DFT results

compound, symmetry, functional, net magnetization [μB per atom]
Y₂Rh₃AuCd₂, No. 115, r²SCAN+rVV10, 0.00
NaHgAs, No. 139, r²SCAN+rVV10, 0.00